Formula & Space group & System & Functional & Remark & Result \\
\hline
cubic Cu$_{3}$N & - & +0.8% biaxial strain in the (110) plane & PBEsol+U & - & lowest Γ-point phonon frequency excluding acoustic modes (imaginary reported as negative) 87.18 cm-1 \\
CsAgSnCl$_{6}$ & P312 & - & evGW0@r2SCAN & - & calculated min. direct gap 5.004 eV \\
Pb$_{6}$S$_{3}$Se$_{2}$Te & C2/m & - & HSE06 & doubtful & electron effective mass m* 0.16 m_e \\
AlNbO$_{4}$ & I4$_{1}$md & - & HSE06 & - & calculated band gap E$_{g}$ 3.8 eV \\
RbMgCsF$_{4}$ & I4mm & - & PBEsol & - & incompressibility 37 GPa \\
Zn$_{5}$STe$_{4}$ & R3m & - & PBEsol & - & heat of formation -0.4 eV/atom \\
Hf$_{3}$Rh$_{2}$Pt & P4/mmm & - & r2SCAN & - & heat of formation -0.9 eV/atom \\
K$_{2}$PdO$_{2}$ & Immm & - & PBEsol+DMFT & - & calculated band gap E$_{g}$ 2.2 eV \\
LaRh$_{2}$Si$_{2}$N & I4/mmm & - & HISS & - & DOS near E$_{F}$ (about ±0.2 eV) 0.234 states/eV per atom; G$_{VRH}$ 90.26 GPa; Hill Young's modulus E$_{H}$ 234.1 GPa; elastic constant C$_{11}$ 273.1 GPa; elastic constant C$_{12}$ 148.2 GPa; elastic constant C$_{13}$ 128.8 GPa \\
NbSi & Pnma & - & PBEsol & - & DOS near E$_{F}$ (about ±0.2 eV) 0.558 states/eV per atom; total energy with respect to the Cmcm structure 15.44 meV atom⁻¹ \\
ScIn$_{2}$AlN$_{4}$ & Amm2 & at 5 GPa & r2SCANh & - & calculated min. direct gap 2.457 eV \\
Ti$_{5}$MoCo$_{4}$ & P4/mmm & +1.5% biaxial strain in the (110) plane & PBEsol & - & V/N 13 Å³ per atom \\